Calculated properties

Task: estimate the HISS result for RbAu₃Si (space group R3m).
Answer: calculated band gap 0.3 eV

Q: What does MACE-MPA-0 (machine-learned potential) give for Mg₂SnPb₃As₄ (space group Pm)?
A: The energy of formation is -0.2 eV per atom.

Q: What does MACE-MPA-0 (machine-learned potential) give for CdCN2 (space group R-3m)?
A: The energy of formation is 1.8 eV per atom.

Q: What does DFT (r2SCAN) give for In6P3NSb2 (space group P3m1)?
A: The density is 5.355 g/cm³, the mean distance to the nearest neighbour is 2.506 Å, the lattice constant a is 4.213 Å, the lattice constant c is 20.96 Å and the mean distance from the N site to its 4 nearest neighbours is 2.398 Å.

Q: What does hybrid DFT (HSE06) give for K₂Ga₂GeO₆ (space group C2/m) (under 9 GPa)?
A: The calculated smallest direct gap is 5.898 eV.

Task: estimate the DFT (PBEsol) result for CaO2 (space group Cmcm).
Answer: lattice constant a 4.515 Å, lattice constant b 8.113 Å, lattice constant c 4.538 Å, density 2.880 g/cm³ and mean distance to the nearest neighbour 1.777 Å
Experimentally, CaO2 (I4/mmm) has a density of 3.23 g/cm³.

Task: estimate the DFT (PBEsol) result for Rb₂PdF₃I (space group Amm2) (remark: doubtful).
Answer: mean electronic relative permittivity 3.339 and long-wavelength refractive index (mean over directions) 1.827

Q: What does DFT (r2SCAN) give for Sn2GeSi5 (space group P-42m) (+4.5% uniaxial strain along [110])?
A: The volume is 24 Å³ per atom.

Task: estimate the hybrid DFT (HSE06) result for Ta₅Ru (space group Cmmm) (uniaxially strained by +1.5% along [100]).
Answer: density of states within about 0.2 eV of the Fermi level 0.657 states/eV per atom, energy relative to the unstrained cell 1.853 meV/atom and uniaxial stress, positive in tension 2.406 GPa

Q: What does PET-OMat-S (machine-learned potential) give for TaPd₂Ni (space group P4/mmm) (remark: without LO-TO splitting)?
A: The top optical phonon is 210 cm⁻¹.

Q: What does PET-MAD-S 1.6 (machine-learned potential) give for Ti₃Mo₃RhCu (space group R3)?
A: The energy of formation is -0.2 eV per atom.

Q: What does sX-LDA give for Sc₂AlN₃ (space group P3̄m1) ((0001)-plane biaxial strain: +2.4%)?
A: The calculated band gap is 1.2 eV.

Task: estimate the rVV10 result for YVS₄ (space group P1̄) (under 1 GPa).
Answer: volume 24 Å³ per atom

Task: estimate the hybrid DFT (HSE06) result for Sc₂ZnSb (space group Amm2).
Answer: calculated band gap 0.0 eV

Task: estimate the DFT (r2SCAN) result for ordered Mg₀.₄Hg₀.₆O (space group I4/mmm).
Answer: energy of formation -1.2 eV per atom

Task: estimate the M05-2X result for CuAgHgSnS₄ (space group I4̄).
Answer: calculated smallest direct gap 3.203 eV